Computed values

formula	case	functional	remark	desorption energy of the etch product [eV]
(011̄2) GaF₃ at the fivefold site	reaction Ga(DME)* + 3 F* → Ga vacancy + GaF3(DME)(g) (DME = 1,2-dimethoxyethane) at a top Ga atom (originally bonded to 5 F), 2.01 nm² surface cell	RPBE//r²SCAN+rVV10	not checked against measurements	1.43
β-ZrF₄(100) decorated with a single ZrF₄ unit	reaction Zr(CH3COO)2* + 2 F* → ZrF2(CH3COO)2(g) at the added Zr atom (originally bonded to 6 F), 1.54 nm² surface cell	rev-vdW-DF2//r²SCAN+rVV10	not checked against measurements	2.42